DFT results

GFN1-xTB (tight binding) gives CGe₂Si₅ (R3m) a DOS within ~0.4 eV of EF of 0.121 states/eV per atom. rVV10 predicts that Br substituting for Te (site 2 of 3) in VMoSTe3 (P3m1) (1 in 12) has a DOS within ~0.4 eV of EF of 0.357 states/eV per atom, a DOS spin polarization near EF of -30.95 %, a total magnetic moment per cell of 2.907 Bohr magnetons and a maximum site-projected spin moment of 0.692 Bohr magnetons.